DFT results

[r²SCAN] Nb3Rh (#123), neutral Nb antisite on the Rh site (Nb_Rh), 32-atom supercell: density of states within about 0.4 eV of the Fermi level = 0.804 states/eV per atom
[r²SCAN] magnesium orthosilicate (#141), substitutional Nb on the Mg site (Nb_Mg), on 1 of 8 sublattice sites: lattice constant a = 5.768 Å, lattice constant c = 8.146 Å, mean distance from the doped site to its 6 nearest neighbours = 2.189 Å, change in volume per atom = 3.799 %
[HSE] (100) Pt3Au2Cu4 surface (#12), slab thickness = 4.0 Å: density of states within about 0.2 eV of the Fermi level = 0.259 states/eV per atom
[HSE] (010) TiMo3 surface (#65), slab thickness = 11.2 Å: density of states within about 0.2 eV of the Fermi level = 0.752 states/eV per atom
[r²SCAN] Ti2TaAg3Al6 (#107): lattice constant a = 3.888 Å, lattice constant c = 25.74 Å
[rev-vdW-DF2] (10-10) Ca3IrAl3Si2 surface (#189), slab thickness = 11.8 Å: density of states within about 0.2 eV of the Fermi level = 0.607 states/eV per atom
[GGA-PBEsol] EuSnF7 (P21), (100) surface, 11.8 Å film: ionization energy = 8.41 eV
[GGA-PBEsol] Nb6CN2, (10-10) film, about 9 Å thick (on the ordered crystal's own axes): work function = 3.63 eV
[GGA-PBEsol] Bi2O2S (Pnnm), (001) surface, 9.5 Å film (remark: doubtful: this method may have relaxed the cell to another structure than the given one): ionization energy = 4.48 eV
[N12] Ag2IrF6 (#162), substitutional Pb on the Ag site (Pb_Ag), on 1 of 6 sublattice sites (remark: doubtful: it includes the strain energy of another functional's geometry): substitution energy = -2.71 eV
[GGA-PBEsol] Y3Sc3In2N8 (#10): formation energy = -1.40 eV/atom
[GGA-PBEsol] Zn2In2S5, neutral Zn vacancy (V_Zn) (site 2 of 2) in a sheet, 36-atom supercell (remark: doubtful: the moment doesn't fit the electron count, so bands are partly filled on this k-mesh): net spin moment of the cell = 1.556 μB, largest spin moment on one atom = 0.216 μB
[PBEsol+D3] Cu2Te (Cmcm), neutral Cu vacancy (11-fold site), 36-atom cell: density of states within about 0.4 eV of the Fermi level = 0.402 states/eV per atom
[OFR2] MgZn5S2Se4 (#8), neutral Mg antisite on the Zn site (Mg_Zn) (site 5 of 5), 24-site supercell, all Δμ = 0 relative to the elemental phases (remark: doubtful: it includes the strain energy of another functional's geometry): formation energy = -1.06 eV
[SevenNet-0 (machine-learned potential)] Ti3AlN (Cmcm): bulk modulus = 130 GPa
[HSE03] ScNi2P2 (I4/mmm), (100) surface, 3.7 Å film: work function = 4.11 eV